DFT results

Task: estimate the r2SCAN+rVV10 result for an orthorhombic (Pca2_1) Hf0.5Zr0.5O2(001) ferroelectric capacitor with Mo(110) electrodes at zero bias (8 cation planes thick, ordered alloy, bcc Mo strained to fit the film, abrupt single-domain model, polarization counted from cubic fluorite, planes counted from the interface that the polarization points away from) (remark: not checked against measurements).
Answer: out-of-plane polar cation–anion displacement in cation layer 2 0.27 Å, out-of-plane polar cation–anion displacement in cation layer 3 0.28 Å, out-of-plane polar cation–anion displacement in cation layer 4 0.28 Å, out-of-plane polar cation–anion displacement in cation layer 5 0.29 Å, out-of-plane polar cation–anion displacement in cation layer 6 0.29 Å and out-of-plane polar cation–anion displacement in cation layer 7 0.28 Å

Q: What does r2SCAN+rVV10 give for a shorted capacitor of polar (Pca21) ZrO2 (001) between Co-ended CoSi2(001) electrodes (8 cation planes thick, fluorite-type CoSi2 strained to fit the film, abrupt single-domain model, polarization counted from cubic fluorite, planes counted from the interface that the polarization points away from) (remark: not checked against measurements)?
A: The out-of-plane polar cation–anion displacement in cation layer 2 is 0.36 Å, the out-of-plane polar cation–anion displacement in cation layer 3 is 0.36 Å, the out-of-plane polar cation–anion displacement in cation layer 4 is 0.37 Å, the out-of-plane polar cation–anion displacement in cation layer 5 is 0.37 Å, the out-of-plane polar cation–anion displacement in cation layer 6 is 0.38 Å and the out-of-plane polar cation–anion displacement in cation layer 7 is 0.40 Å.